Computed values

formula  space group  method  remark  result
GeSnS2Se2  Cm, #8  rVV10  doubtful: it relaxed to a cell whose proportions differ from the given one's by over 8%  V/N 23.7 Å^3/atom
Sc2In2O  R-3m, #166  hybrid DFT (HSE06)  -  computed electronic band gap 0.00 eV
Zn6Ag2B  Fm-3m, #225  optB86b-vdW  doubtful  density of states N(E) averaged over approximately E_F ± 0.2 eV 0.371 states/eV per atom
MoRh2Zn  Pmmm, #47  DFT (r2SCAN)  -  density 10.84 g/cm³; avg. NN distance r_NN 2.673 Å; unit cell dimension a 2.783 Å; b-axis lattice constant 3.618 Å; c 5.584 Å; average Mo-site bond length (12 nearest neighbors) 2.716 Å